MnSrSiO$_{5}$ (space group P6$_{3}$/mmc, No. 194)
functional: r²SCAN+U
largest atom-resolved magnetic moment: 2.49 Bohr magnetons
magnetization: 0.00 T
energy of the lowest non-ferromagnetic order relative to the ferromagnetic state: -63.2 meV per magnetic atom

Sn$_{4}$Fe$_{3}$MnCd$_{4}$Cu$_{4}$O$_{20}$ (space group Pmm2, No. 25)
functional: r²SCAN+U
largest atom-resolved magnetic moment: 3.83 Bohr magnetons
magnetization: 0.00 T
energy of the lowest non-ferromagnetic order relative to the ferromagnetic state: -182 meV per magnetic atom

V$_{2}$IrO$_{5}$ (space group P1, No. 1)
functional: r²SCAN+U
largest atom-resolved magnetic moment: 1.53 Bohr magnetons
magnetization: 0.55 T
energy of the lowest non-ferromagnetic order relative to the ferromagnetic state: 13 meV per magnetic atom

Fe$_{19}$Zn$_{4}$O$_{32}$ (space group Cm, No. 8)
functional: r²SCAN+U
largest atom-resolved magnetic moment: 4.01 Bohr magnetons
magnetization: 1.24 T
energy of the lowest non-ferromagnetic order relative to the ferromagnetic state: -98 meV per magnetic atom